First-principles data

Task: estimate the HSE06 result for the point defect Na(Ni) in NiBa3O4 [R-3c] (1 in every 4 substituted) (remark: doubtful).
Answer: computed widest gap near the Fermi level 2.246 eV

Q: What does PBEsol give for C substituting for N (next to 3 Hf and 3 Sc) in Sc2HfN3 [P-3m1] (1 in 12)?
A: The substitution energy is 2.31 eV.

Task: estimate the PBEsol result for the neutral point defect Pt(Rh) in PtRhScY [P4mm] (pure-element reservoirs, 32-atom supercell).
Answer: formation energy -0.56 eV

Task: estimate the r²SCAN result for a neutral O interstitial in CoNi2Cu5 [Pm] (32-atom cell, from the pure elements).
Answer: formation energy 0.53 eV

Task: estimate the r²SCAN result for the (11-20) surface of TaNb2VN4 [P-6m2] (4.3 Å film).
Answer: work function 3.97 eV

Q: What does BEEF-vdW give for Ge substituting for Ni in ilmenite NiTiO3 [R-3] (1 in 8) (remark: not the ground state; doubtful: it includes the strain energy of another functional's geometry)?
A: The substitution energy is -0.19 eV.

Task: estimate the HSEsol result for Y3Se2 [R-3c].
Answer: density of states within about 0.2 eV of the Fermi level 0.620 states/eV per atom

Task: estimate the WC result for the (010) facet of Al2InAsSb2 [Imm2] (t_film = 19.4 Å).
Answer: surface energy 0.65 J/m²

Task: estimate the PET-OMat-S (machine-learned potential) result for the (110) facet of ZrPbF6 [Cmme] (t_film = 9.3 Å).
Answer: surface energy 0.27 J/m²

Q: What does r²SCAN give for the (100) facet of GaRb4I5 [I4] (t_film = 22.5 Å)?
A: The electron affinity is 1.68 eV.

Task: estimate the AM05 result for a (100) film of Ca2Cu2Ga (about 8 Å thick, with Ba for the outermost Ca).
Answer: density of states within about 0.2 eV of the Fermi level 0.649 states/eV per atom

Task: estimate the r²SCAN result for the (110) facet of Ga2Rh3V [P4/mmm] (t_film = 6.0 Å).
Answer: computed band gap 0.00 eV

Q: What does HSE06 give for Ga4RhLaGe2 [P4/mmm]?
A: The volume is 19.0 Å³ per atom.

Q: What does HSE06 give for the (110) facet of ordered Nb2W0.5Mo2.5 [P4/mmm] (t_film = 4.5 Å)?
A: The computed band gap is 0.00 eV.

Q: What does r²SCAN give for Sn substituting for Bi (site 2 of 3) in Bi3SbTe6 [P21/m] (1 in 12)?
A: The lattice constant a is 13.16 Å, the lattice constant b is 4.368 Å, the lattice constant c is 13.55 Å, the mean distance from the doped site to its 6 nearest neighbours is 3.111 Å and the change in volume per atom is -0.904 %.

Task: estimate the HSE06 result for CdCu2GeSSe3 [Cm].
Answer: volume 22.5 Å³ per atom